- net deposition reaction MoCl4 (g) + 2⁄3 (CH3)2NNH2 (g) -> Mo (s) + 4⁄3 HCN (g) + 4 HCl (g): RPBE//rev-vdW-DF2 (remark: this method missed its lab check, putting depositions too far uphill) electronic reaction energy 2.35 eV, reaction free energy with each gas at 1 bar (200 °C) -0.49 eV, reaction free energy with each gas at 1 bar (300 °C) -0.98 eV, reaction free energy with each gas at 1 bar (400 °C) -1.47 eV
- reaction RuF5(g) + 5/2 H2(g) → Ru(s) + 5 HF(g): rev-vdW-DF2 (remark: this method missed its lab check, putting depositions too far uphill) electronic reaction energy -4.40 eV, reaction free energy with each gas at 1 bar (200 °C) -5.07 eV, reaction free energy with each gas at 1 bar (300 °C) -5.28 eV, reaction free energy with each gas at 1 bar (400 °C) -5.48 eV
- reaction Rh(acac)(cod)(g) + 53/2 O3(g) → Rh(s) + 13 CO2(g) + 7 H2(g) + 53/2 O2(g) + 5/2 H2O(g), acac: acetylacetonate, cod: 1,5-cyclooctadiene: r2SCAN+rVV10//rev-vdW-DF2 (remark: this method missed its lab check, putting depositions too far uphill) electronic reaction energy -98.59 eV, reaction free energy with each gas at 1 bar (200 °C) -113.80 eV, reaction free energy with each gas at 1 bar (300 °C) -116.78 eV, reaction free energy with each gas at 1 bar (400 °C) -119.73 eV